Simulation summary

Crystal; Symmetry; System; Functional; Result
KNaPbF6; #163; -; r²SCAN + spin-orbit coupling; "valence spin splitting 0.00 meV; valence spin splitting coefficient α 0.00 eV Å; conduction spin splitting 0.00 meV; conduction spin splitting coefficient α 0.00 eV Å"
CsLi2TlCl6; #8; -; r²SCAN+rVV10; "energy above hull 55 meV/atom; cohesive energy 3.11 eV/atom; density 3.32 g/cm³; formation energy with spin-orbit coupling -1.681 eV/atom"
Mn2O3F; Amm2; -; r²SCAN+U; "resistivity times mean free path along worst axis 278 ×10⁻¹⁶ Ω m²; spin polarisation of current 100 %"
MnZnSn4; #140; -; r2SCAN; bulk modulus 54 GPa
Sr2Ca2Pt3; #166; -; r2SCAN; "electrons per atom (filled shells, Pt 5d) 9.5; band centre from the Fermi level (filled shells, Pt 5d) -2.81 eV"
TiTaAl6; #123; -; r2SCAN; "plasma frequency 2.86 eV; rms Fermi velocity 4.47 ×10⁵ m/s; resistivity times mean free path 28.5 ×10⁻¹⁶ Ω m²; lowest plasma frequency 2.57 eV; highest plasma frequency 2.99 eV; resistivity times mean free path along best axis 26.4 ×10⁻¹⁶ Ω m²"
Fr2NpO4; #139; -; r2SCAN; energy of formation -2.64 eV/atom
Ag14ZnSn; Amm2; 119Sn Mössbauer spectrum; r2SCAN; "isomer shift against CaSnO3 or SnO2 (Sn) 2.05 mm/s; quadrupole splitting (Sn) 0.13 mm/s"